Calculated properties

| formula | space group | system | method | remark | result |
|---|---|---|---|---|---|
| Ta5Nb3C4 | Cm | neutral Nb vacancy (site 1 of 3), 36-atom cell | HISS | - | near-Fermi-level density of states (DOS, window half-width ≈ 0.4 eV) 0.237 states/eV per atom |
| Hf2Ni3Cu4 | C2/m | Zr substituting for Hf, 1 in 8 | HSE06 | - | near-Fermi-level density of states (DOS, window half-width ≈ 0.4 eV) 0.337 states/eV per atom |
| Ta2NbCN2 | P3m1, No. 156 | - | HISS | - | near-Fermi-level density of states (DOS, window half-width ≈ 0.4 eV) 0.330 states/eV per atom |
| LaZn3Si | Fmm2 | - | WC | - | near-Fermi-level density of states (DOS, window half-width ≈ 0.4 eV) 0.281 states/eV per atom |
| RuCo4In3 | P4/mmm, No. 123 | - | PBEsol | - | near-Fermi-level density of states (DOS, window half-width ≈ 0.4 eV) 0.995 states/eV per atom; spin polarisation of the electronic states near the Fermi level -25.86 %; largest local magnetic moment (spin contribution) 1.383 Bohr magnetons |
| Co5Ni3Ag2 | P3m1, No. 156 | - | TASK | - | near-Fermi-level density of states (DOS, window half-width ≈ 0.4 eV) 0.781 states/eV per atom; spin polarisation of the electronic states near the Fermi level -68.89 %; largest local magnetic moment (spin contribution) 1.927 Bohr magnetons |
| Mg2AuIn | P4/mmm | Ge substituting for In, 1 in 8 | PBEsol | - | near-Fermi-level density of states (DOS, window half-width ≈ 0.4 eV) 0.327 states/eV per atom |
| Ba2Pt3Ga | Pmm2, No. 25 | Si(Ga), 1 in 4 | BEEF-vdW | - | near-Fermi-level density of states (DOS, window half-width ≈ 0.4 eV) 0.499 states/eV per atom |
| Zr6FeBi2 | P31m, No. 157 | Sb(Bi), 1 in 6 | LDA | doubtful: the cells may differ in a second way, such as a distortion that only some of them made, so their differences needn't come from the stated change | near-Fermi-level density of states (DOS, window half-width ≈ 0.4 eV) 0.977 states/eV per atom |
| Ga8Al3 | C2/m | neutral Ga vacancy (site 2 of 4), 44-atom cell | r2SCAN | - | near-Fermi-level density of states (DOS, window half-width ≈ 0.4 eV) 0.358 states/eV per atom |
| Pd8In2Bi | P4/mmm, No. 123 | In(i) (q = 0), 33-atom cell | HSE06 | - | near-Fermi-level density of states (DOS, window half-width ≈ 0.4 eV) 0.226 states/eV per atom |
| In2Al | C2/c | - | vdW-DF3-opt1 | doubtful | near-Fermi-level density of states (DOS, window half-width ≈ 0.4 eV) 0.410 states/eV per atom |
| Ta2NbMo2S10 | Cm, No. 8 | - | vdW-DF | - | near-Fermi-level density of states (DOS, window half-width ≈ 0.4 eV) 0.427 states/eV per atom |
| Mn3IrPt11Ga | P4mm, No. 99 | - | HSEsol | - | near-Fermi-level density of states (DOS, window half-width ≈ 0.4 eV) 0.469 states/eV per atom; spin polarisation of the electronic states near the Fermi level 11.24 %; largest local magnetic moment (spin contribution) 4.322 Bohr magnetons |
| Ba3Cu4P4 | P-3m1, No. 164 | V(P) (q = 0) (4-fold site), 33-atom cell | HSE06 | - | near-Fermi-level density of states (DOS, window half-width ≈ 0.4 eV) 0.178 states/eV per atom |
| Sn2Si5C | Pm, No. 6 | V(C) (q = 0), 32-atom cell | r2SCAN | - | near-Fermi-level density of states (DOS, window half-width ≈ 0.4 eV) 0.190 states/eV per atom |